DFT results

LaScSb (I4/mmm), dilute Al solute / r2SCAN+rVV10 (remark: it replaces Sb; with a chemical potential of -3.01 eV for the replaced atom) / heat of solution from its element -0.84 eV